GGA-PBEsol predicts that ZnHgFeCr in #99 (at 4 GPa) (remark: not the ground state) has a density of states within about 0.2 eV of the Fermi level of 0.815 states/eV per atom, a mean Fermi velocity of 2.050 10⁵ m/s, a spin polarisation near the Fermi level of -50.78 % and a largest spin moment on one atom of 2.777 μB.

LDA predicts that NiSi (nickel monosilicide) in #65 (using the TiSi cell parameters) has a density of states within about 0.2 eV of the Fermi level of 0.735 states/eV per atom and a largest spin moment on one atom of 0.000 μB.

LDA gives umangite (Cu3Se2) ([001]–[110] shear strain: +6.75%) a density of states within about 0.2 eV of the Fermi level of 0.750 states/eV per atom.

optB86b-vdW gives Al2CuTa in #139 ([100]–[001] shear strain: +3.38%) a density of states within about 0.2 eV of the Fermi level of 1.113 states/eV per atom, a mean Fermi velocity of 2.694 10⁵ m/s, an energy relative to the unstrained cell of 3.812 meV/atom and a shear stress of 2.319 GPa.

GGA-PBE predicts that AlAg6Sb in #25 has a density of states within about 0.2 eV of the Fermi level of 0.278 states/eV per atom.

PBE+SOC predicts that GaCu3Ni3Ta in #47 (-0.8% [100] uniaxial strain) has a density of states within about 0.2 eV of the Fermi level of 0.995 states/eV per atom.

SCAN gives WHfC2 in #166 a density of states within about 0.2 eV of the Fermi level of 0.261 states/eV per atom and a mean Fermi velocity of 6.446 10⁵ m/s.

GGA-PBEsol gives CoAu2In3 in P3m1 a density of states within about 0.2 eV of the Fermi level of 0.713 states/eV per atom, a spin polarisation near the Fermi level of -40.95 % and a largest spin moment on one atom of 1.448 μB.

GGA-PBE predicts that Bi3TiHfCu in #25 ([001]–[100] shear strain: +6.75%) has a density of states within about 0.2 eV of the Fermi level of 0.660 states/eV per atom.

GGA-PBEsol gives hexagonal SnPt a density of states within about 0.2 eV of the Fermi level of 0.367 states/eV per atom and a mean Fermi velocity of 9.877 10⁵ m/s.

r²SCAN predicts that SnNi2Ga2 in #127 has a density of states within about 0.2 eV of the Fermi level of 0.414 states/eV per atom.

GGA-PBEsol gives Sr2FeNbO6 (strontium iron niobate) in #123 (+3% biaxial strain parallel to (110)) a density of states within about 0.2 eV of the Fermi level of 0.247 states/eV per atom, a spin polarisation near the Fermi level of -42.71 %, a largest spin moment on one atom of 3.213 μB, an energy relative to the unstrained cell of 16.28 meV/atom and a mean in-plane stress, positive in tension of 6.851 GPa.